- amorphous multicomponent oxide with In, Ga and Zn cations in a mole ratio of 1:3:2, Zn atom (neighbours O at 2.02, 2.07, 2.12, 2.12 and 2.15 Å; nearest metal Zn at 3.02 Å; 4.41 Å from the defect) at interstitial H (charge 0; as H on metal; nearest metals Zn at 1.6 Å, Ga at 2.5 Å, Zn at 2.8 Å, Ga at 3.0 Å and In at 3.2 Å): HSE06 on r²SCAN geometries (remark: a learned potential made the glass; the structure isn't a minimum in HSE06; the isotropic part lacks core polarization; this form is never the stable one in HSE06) isotropic value of the ⁶⁷Zn hyperfine A tensor -3.9 MHz, ⁶⁷Zn hyperfine principal value (smallest in magnitude) -3.4 MHz, ⁶⁷Zn hyperfine tensor eigenvalue of second-largest magnitude -3.9 MHz, ⁶⁷Zn hyperfine coupling Azz (largest-magnitude principal value) -4.3 MHz
- amorphous gallium zinc oxide with an atomic Ga:Zn ratio of 2:1, Zn atom (neighbours O at 1.89, 1.96 and 2.19 Å; nearest metal Ga at 2.52 Å; 4.31 Å from the defect) with the most spin in its sphere at an O vacancy holding one H (charge 0; as H on metal; the missing O was bonded to 3 Ga; nearest metals Ga at 1.5 Å, Ga at 2.0 Å, Ga at 2.7 Å, Zn at 2.8 Å and Zn at 3.4 Å): HSE06 on r²SCAN geometries (remark: not checked against measurements; a learned potential made the glass; the isotropic part lacks core polarization; this form is never the stable one in HSE06) isotropic value of the ⁶⁷Zn hyperfine A tensor 545 MHz, ⁶⁷Zn hyperfine principal value (smallest in magnitude) 531 MHz, ⁶⁷Zn hyperfine tensor eigenvalue of second-largest magnitude 533 MHz, ⁶⁷Zn hyperfine coupling Azz (largest-magnitude principal value) 569 MHz
- amorphous indium zinc oxide with an atomic In:Zn ratio of 1:5, Zn atom (neighbours O at 1.92, 1.99 and 1.99 Å; H at 1.78 Å; nearest metal Zn at 2.83 Å; 1.78 Å from the defect) at interstitial H (charge 0; as H on metal; nearest metals Zn at 1.6 Å, Zn at 1.8 Å, In at 2.7 Å, Zn at 2.9 Å and Zn at 2.9 Å): LAK on r²SCAN geometries (remark: a learned potential made the glass; the structure isn't a minimum in HSE06; the isotropic part lacks core polarization; this form is never the stable one in HSE06) isotropic value of the ⁶⁷Zn hyperfine A tensor -20.2 MHz, ⁶⁷Zn hyperfine principal value (smallest in magnitude) -8.3 MHz, ⁶⁷Zn hyperfine tensor eigenvalue of second-largest magnitude -24.7 MHz, ⁶⁷Zn hyperfine coupling Azz (largest-magnitude principal value) -27.5 MHz
- amorphous gallium zinc oxide with an atomic Ga:Zn ratio of 1:5, Zn atom (neighbours O at 1.97, 1.97 and 2.27 Å; nearest metal Zn at 2.62 Å; 1.92 Å from the defect) with the most spin in its sphere at an O vacancy holding one H (charge 0; as H on metal; the missing O was bonded to 4 Zn; nearest metals Zn at 1.9 Å, Zn at 1.9 Å, Zn at 1.9 Å, Zn at 2.7 Å and Zn at 2.9 Å): HSE06 on r²SCAN geometries (remark: not checked against measurements; a learned potential made the glass; it may ionize in a larger cell; the isotropic part lacks core polarization; this form is never the stable one in HSE06) isotropic value of the ⁶⁷Zn hyperfine A tensor 395 MHz, ⁶⁷Zn hyperfine principal value (smallest in magnitude) 382 MHz, ⁶⁷Zn hyperfine tensor eigenvalue of second-largest magnitude 386 MHz, ⁶⁷Zn hyperfine coupling Azz (largest-magnitude principal value) 415 MHz
- amorphous In-Zn oxide (In:Zn = 1:3), Zn atom (neighbours O at 2.00, 2.04, 2.09, 2.11 and 2.37 Å; H at 1.74 Å; nearest metal Zn at 2.78 Å; 1.74 Å from the defect) at interstitial H (charge 0; as H on metal; nearest metals Zn at 1.7 Å, Zn at 1.8 Å, Zn at 2.8 Å, Zn at 2.9 Å and In at 2.9 Å): HSE06 on r²SCAN geometries (remark: a learned potential made the glass; the structure isn't a minimum in HSE06; the isotropic part lacks core polarization; this form is never the stable one in HSE06) isotropic value of the ⁶⁷Zn hyperfine A tensor -46.2 MHz, ⁶⁷Zn hyperfine principal value (smallest in magnitude) -30.1 MHz, ⁶⁷Zn hyperfine tensor eigenvalue of second-largest magnitude -47.7 MHz, ⁶⁷Zn hyperfine coupling Azz (largest-magnitude principal value) -60.8 MHz
- glassy InGaZnO4, Zn atom (neighbours O at 1.90, 1.90 and 1.92 Å; H at 1.71 Å; nearest metal Ga at 3.12 Å; 1.71 Å from the defect) at interstitial H (charge 0; as H on metal; nearest metals Zn at 1.7 Å, Zn at 2.0 Å, Ga at 2.7 Å, Zn at 2.9 Å and In at 3.2 Å): HSE06 on r²SCAN geometries (remark: a learned potential made the glass; the isotropic part lacks core polarization; this form is never the stable one in HSE06) isotropic value of the ⁶⁷Zn hyperfine A tensor -43.5 MHz, ⁶⁷Zn hyperfine principal value (smallest in magnitude) -22.3 MHz, ⁶⁷Zn hyperfine tensor eigenvalue of second-largest magnitude -48.8 MHz, ⁶⁷Zn hyperfine coupling Azz (largest-magnitude principal value) -59.3 MHz
- amorphous multicomponent oxide with In, Ga and Zn cations in a mole ratio of 1:1:2, Zn atom (neighbours O at 1.91, 1.94, 1.97 and 2.05 Å; nearest metal Zn at 3.20 Å; 2.34 Å from the defect) at interstitial H (charge 0; as H on metal; nearest metals Zn at 1.7 Å, Ga at 2.0 Å, Zn at 2.3 Å, Ga at 2.5 Å and Ga at 3.4 Å): LAK on r²SCAN geometries (remark: a learned potential made the glass; the structure isn't a minimum in HSE06; the isotropic part lacks core polarization; this form is never the stable one in HSE06) isotropic value of the ⁶⁷Zn hyperfine A tensor -12.3 MHz, ⁶⁷Zn hyperfine principal value (smallest in magnitude) -11.7 MHz, ⁶⁷Zn hyperfine tensor eigenvalue of second-largest magnitude -12.0 MHz, ⁶⁷Zn hyperfine coupling Azz (largest-magnitude principal value) -13.2 MHz
- amorphous multicomponent oxide with In, Ga and Zn cations in a mole ratio of 1:3:6, Zn atom (neighbours O at 1.88, 1.93 and 2.04 Å; H at 1.74 Å; nearest metal Zn at 2.96 Å; 1.74 Å from the defect) at interstitial H (charge 0; as H on metal; nearest metals Zn at 1.7 Å, Zn at 1.7 Å, Ga at 2.8 Å, Zn at 2.8 Å and Zn at 3.1 Å): HSE06 on r²SCAN geometries (remark: a learned potential made the glass; the structure isn't a minimum in HSE06; the isotropic part lacks core polarization; this form is never the stable one in HSE06) isotropic value of the ⁶⁷Zn hyperfine A tensor -74.7 MHz, ⁶⁷Zn hyperfine principal value (smallest in magnitude) -62.1 MHz, ⁶⁷Zn hyperfine tensor eigenvalue of second-largest magnitude -69.8 MHz, ⁶⁷Zn hyperfine coupling Azz (largest-magnitude principal value) -92.2 MHz